Calculated properties

At the MGGAC level, monoclinic Al3GaSe6 (Cm, #8) (ε_biax = +1.5% in the (001) plane) shows a m_e* of 0.47 m₀.